formula	case	method	remark	Bader charge on the attacked In atom [e]	net Bader charge on the departing O [e]	Bader charge of the nitrogen from the molecule [e]	Bader effective charge of the H atom that undergoes transfer [e]
In2O3 in non-crystalline form	reaction In-O + NH3 → In-NH2 + H-O of one molecule with one In-O bond, at one 2.15 Å bond picked as typical, with the attacked In bonded to 5 O, and the leaving O to 4 In at angles of 99°, 102° and 107° to the bond, in the product	r2SCAN+rVV10	a learned potential made the glass; other bonds change too; the attacked bond doesn't fully break	1.95	-1.30	-1.47	0.63